DFT results

HSE06 on r²SCAN geometries run on amorphous In-Zn oxide (In:Zn = 5:1), O atom (bonded to 4 In at 2.13 to 2.33 Å), defect-free, quenched sample 1 (remark: such values missed their lab check; a learned potential made the glass) finished: ¹⁷O quadrupolar coupling constant C_Q = 3.07 MHz